At the LAK level, monoclinic Cd8Se3Te5 (Pm, no. 6) (Pm order with 33% unlike pairs) (remark: doubtful: it includes the strain energy of another functional's geometry) shows a ΔE relative to the Pm ordered structure (46% unlike pairs) of -0.769 meV/atom.